Simulation summary

(010)-oriented monoclinic Al₅P₄Sb surface (Cm), 4.0 Å film by HSE06 -> calculated minimum direct energy gap 2.857 eV